WC run on PdSO4 in C2/c, #15 (remark: doubtful: it includes the strain energy of another functional's geometry) finished: heat of formation = -0.87 eV per atom
r2SCAN+SOC run on Hf4InSnN2 in P-6m2, #187 finished: heat of formation = -1.11 eV per atom
r2SCAN+SOC run on ScZrN in P-6m2, #187 finished: heat of formation = -1.39 eV per atom
PET-OMat-S (machine-learned potential) run on Ti3NbPd2 in P4/mmm finished: heat of formation = -0.38 eV per atom
N12 run on LiNbOsSi in F-43m finished: heat of formation = -0.58 eV per atom
HSE06 hybrid DFT run on Ni7Ag in Fm-3m, #225 (remark: doubtful) finished: heat of formation = 0.01 eV per atom
BLYP run on RbSe in Immm, #71 finished: heat of formation = -1.12 eV per atom
rSCAN run on ScInN2 in R3m, #160 (remark: doubtful: it includes the strain energy of another functional's geometry) finished: heat of formation = -0.97 eV per atom
SCAN+rVV10 run on AgCuZnSiSe4 in I-4, #82 finished: heat of formation = -0.39 eV per atom
rVV10 run on CaO4 in P2/m finished: heat of formation = -1.18 eV per atom
MS1 run on YAu5 in F-43m, #216 finished: heat of formation = -0.55 eV per atom
rVV10 run on BiIn2ScTe6 in Cm, #8 finished: heat of formation = -0.43 eV per atom
OFR2 run on Y3TaN4 in Cmmm, #65 finished: heat of formation = -1.79 eV per atom
DFT (PBEsol) run on PbBe3TeSSe2 in Cm, #8 finished: heat of formation = -0.45 eV per atom
r2SCAN meta-GGA run on MgZnCdSe2Te in Cm finished: heat of formation = -0.86 eV per atom
HSE06 hybrid DFT run on GdAuZn2Ga in I-4m2, #119 finished: heat of formation = -0.45 eV per atom